RbSmO2 [R-3m, rhombohedral], at 300 K by r2SCAN → κph ∥ a 7.8 W m-1 K-1, phonon thermal conductivity along b 7.8 W m-1 K-1, c-axis lattice thermal conductivity 3.4 W m-1 K-1
NaZn4As3 [R-3m, rhombohedral] by r2SCAN+SOC (remark: The undoped crystal's own electrons and holes change the coefficient by 10 μV/K or more up to 10¹⁹ per cm³ at 600 K and up to 10²⁰ at 900 K, and the second set's often at heavier doping and lower temperature too. Those values, of which some even have their sign reversed, hang on the gap, and on giving electrons and holes the same relaxation time. r2SCAN usually makes a gap too narrow. HSE06 gives these bands a gap of 0.66 eV) → undoped a-axis Seebeck coefficient at 300 K -108 μV K⁻¹, undoped a-axis Seebeck coefficient at 600 K -170 μV K⁻¹, undoped a-axis Seebeck coefficient at 900 K -163 μV K⁻¹, thermoelectric power of the undoped crystal parallel to the c axis at 300 K -566 μV K⁻¹, thermoelectric power of the undoped crystal parallel to the c axis at 600 K -365 μV K⁻¹, thermoelectric power of the undoped crystal parallel to the c axis at 900 K -285 μV K⁻¹
NiCo2F6 [P42/mnm, tetragonal], at 300 K by r2SCAN+U → κL along a in a single 100 nm grain 6.7 W m-1 K-1, single-grain lattice thermal conductivity κl (b axis, 100 nm grain) 6.7 W m-1 K-1, intragranular κ_lat along the c axis (grain size 100 nm) 11 W m-1 K-1
MgCdSn2As4 [I-4, tetragonal] by r2SCAN → phonon-induced slope of Eg(T) at 300 K without thermal expansion -0.24 meV/K, explicit (electron-phonon) part of the zero-point shift of Eg -28 meV, electron-phonon renormalization of the band gap at 300 K (fixed lattice) -85 meV
CaWON2 [P1, triclinic] by r2SCAN (remark: signs depend on the cell's orientation) → second-order non-linear optical coefficient d33 98.7 pm/V, second-order non-linear optical coefficient d31 58.4 pm/V, second-order non-linear optical coefficient d22 -42.4 pm/V, second-order non-linear optical coefficient d32 24.2 pm/V, second-order non-linear optical coefficient d11 15.2 pm/V, second-order non-linear optical coefficient d23 -12.4 pm/V
Ba2V2O7 [P-1, triclinic] by r2SCAN → Ba RMS displacement per axis at 298 K 0.106 Å, V RMS displacement per axis at 298 K 0.089 Å, O RMS displacement per axis at 298 K 0.123 Å
CdSbP [C2] by r2SCAN+rVV10 → phonon cut-off frequency ν_max 422 cm⁻¹, phonon band center 160 cm⁻¹, Debye temperature from the mean phonon frequency 308 K, largest gap in the vibrational density of states (VDOS) 91 cm⁻¹, zero-point energy (ZPE) 29.8 meV per atom, specific heat capacity at constant volume cV (T = 298 K) 0.264 J/(g K)
AuSiF6 [P-1, triclinic] by r2SCAN and HSE06 → highest polar longitudinal optical phonon frequency 923 cm⁻¹